First-principles data

transition-state theory on rev-vdW-DF2//r²SCAN+rVV10 (no better than guessing on published processes) predicts that the initial uptake of MoCl5 with no inhibitor on bare WC(0001), ending in W versus amorphous SiO2 with 4.1 OH per nm² (at 10 Pa precursor) (remark: this method missed its lab check on sticking probabilities; first steps on ideal surfaces, not a film's selectivity; one patch of a glass that a learned potential made; the slab has a lower form; this approach missed its lab check on selectivity; uptake on SiO2 may be too low; uptake on WC(0001) may be too high) has a log₁₀ of the uptake selectivity ratio, WC(0001) over SiO2, at 250 °C of 2, a log₁₀ of the uptake selectivity ratio, WC(0001) over SiO2, at 400 °C of 2.5 and a log₁₀ of the uptake selectivity ratio, WC(0001) over SiO2, at 550 °C of 2.8.